Calculated properties

(010)-oriented HgMgTe3Zn surface (space group Cm), d_slab = 6.7 Å by HSEsol (remark: doubtful: it includes the strain energy of another functional's geometry) => surface formation energy 0.3 J/m²
(10-10)-oriented CaLa2O6Zr surface (space group R-3), d_slab = 3.4 Å by MACE-MPA-0 (machine-learned potential) => surface formation energy 0.7 J/m²
(001)-oriented InN3Sc2 surface (space group P4/nmm), d_slab = 13.6 Å by PET-OMat-S (machine-learned potential) => surface formation energy 0.6 J/m²
Ni5Ge (space group C2/m), (100) surface, 7.4 Å film by HISS (remark: doubtful: it includes the strain energy of another functional's geometry) => surface formation energy 1.3 J/m²
(110)-oriented AuIn2Pd surface (space group P4/mmm), d_slab = 4.7 Å by HSE (remark: doubtful: it includes the strain energy of another functional's geometry) => surface formation energy 0.6 J/m²
Ti2VSn (space group P4/mmm), (110) surface, 9.3 Å film by PET-OMat-S (machine-learned potential) => surface formation energy 1.5 J/m²
(100)-oriented ordered Ga0.2Al0.8P0.8As0.2 surface (space group Imm2), d_slab = 7.8 Å by r²SCAN+D3(BJ) (remark: doubtful: it includes the strain energy of another functional's geometry) => surface formation energy 1.1 J/m²
(001)-oriented P2Ru4Y surface (space group P42/mnm), d_slab = 9.4 Å by r²SCAN => surface formation energy 2.3 J/m²